Calculated properties

Task: estimate the r²SCAN+rVV10 result for a film of RbAgO(110) on hexagonal BN(0001).
Answer: work of separation 0.311 J/m2, shortest interfacial contact distance 3.23 Å and interface dipole potential step ΔV -0.0961 eV

Q: What does r²SCAN+rVV10 with HSE06 band edges give for rhombohedral Al₂O₃(0001) on a LuN(100) substrate?
A: The valence band step from LuN to Al₂O₃ is -3.95 eV and the conduction band step from LuN to Al₂O₃ is 3.18 eV.

Q: What does r²SCAN+rVV10 give for P42/mnm TiO2(110) on P63/mmc GaS(0001), fit 2?
A: The work of separation is 0.261 J/m2, the shortest interfacial contact distance is 3.04 Å and the interface dipole potential step ΔV is -0.131 eV.

Task: estimate the HSE06 with r²SCAN's spin-orbit shift result for PtO2 on MoSi2N4.
Answer: theoretical bandgap of MoSi₂N₄ 2.40 eV and theoretical bandgap of PtO₂ 3.43 eV

Q: What does r²SCAN+rVV10 give for a film of Te(101̄0) on cubic ZrO₂(110)?
A: The work of separation is 0.487 J/m2, the shortest interfacial contact distance is 2.43 Å and the interface dipole potential step ΔV is 0.233 eV.

Task: estimate the r²SCAN+rVV10 with HSE06 band edges result for the PrCd(110)/NaCl(110) contact, fit 3 (remark: this method failed a lab check: a barrier's change between two metals on one substrate; 4f levels left out).
Answer: n-SBH 0.907 eV and p-SBH 5.78 eV

Q: What does r²SCAN+rVV10 give for a film of hexagonal C(0001) on Cu(110), fit 4?
A: The work of separation is 0.537 J/m2, the shortest interfacial contact distance is 2.45 Å and the ΔΦ (C relative to Cu) is -0.0965 eV.

Task: estimate the r²SCAN+rVV10 result for a film of KCl(110) on RbPrSe₂(101̄4).
Answer: work of separation 0.365 J/m2, shortest interfacial contact distance 3.00 Å and interface dipole potential step ΔV -0.360 eV